compound & symmetry & case & functional & remark & result \\
\hline
Ti3B4 & Immm & - & PET-OMat-S (machine-learned potential) & - & formation energy -0.93 eV per atom \\
YBiO₂I₂ & P4mm & - & BEEF-vdW & - & lowest optical phonon at the zone centre (negative if imaginary) 36.50 cm⁻¹ \\
HgZn₄SeTe₄ & Cm & - & PET-MAD-S 1.6 (machine-learned potential) & - & volume 28.5 Å³ per atom \\
(110)-oriented Sc₃ZnAl₂ surface & P4/mmm & 7.0 Å thick film & r²SCAN & doubtful: the cells may differ in a second way, such as a distortion that only some of them made, so their differences needn't come from the stated change & work function 3.98 eV \\
LiBaBiI₃Cl₃ & P1 & - & DFT-LDA & - & calculated band gap 2.45 eV \\
(010)-oriented InAuNiSn surface & C2/m & 6.2 Å thick film & r²SCAN & - & surface energy 0.98 J/m² \\
Sr₄HfO₆ & R3̄c & neutral V_Sr (8-fold site), 44-atom supercell & HSE & - & calculated widest gap near the Fermi level 4.057 eV; calculated gap between filled and empty levels 0.752 eV; net spin moment of the cell 2 μB; largest spin moment on one atom 0.679 μB \\
ZrNbTe₄ & C2/m & - & HSE06+D3(BJ) & doubtful: it includes the strain energy of another functional's geometry & formation energy -0.72 eV per atom \\
(101̄0)-oriented LiRhSe₂ surface & P3̄m1 & 16.3 Å thick film & HSE & - & ionization potential 5.82 eV \\
Ti₅GeSi₂ & Ama2 & - & DFT-LDA & - & density of states within about 0.4 eV of the Fermi level 0.753 states/eV per atom \\
GaAl₂P₃ & P3m1 & Ge_Ga (site 2 of 2), 1 out of 8 & r2SCAN+D3(BJ) & - & substitution energy 1.78 eV \\
FrLuSe₂ & - & thin (112̄0)-oriented layer, roughly 8 angstroms thick, using the ordered phase's crystallographic axes, outermost francium atoms replaced by thallium & HSE & - & calculated smallest direct gap 2.255 eV \\
AgCu₂Al₄ & R3̄m & - & EAM (force field) & - & bulk modulus 94 GPa \\
K₅AuCl₄ & C2/m & - & GGA-PBEsol & - & bulk modulus 17 GPa \\
MoCo₅ & P6̄2m & - & r²SCAN & doubtful & formation energy 0.15 eV per atom \\
(112̄0)-oriented FeCo₄Ni₃ surface & R3m & 3.7 Å thick film & GAM & doubtful: it includes the strain energy of another functional's geometry & surface energy 2.49 J/m² \\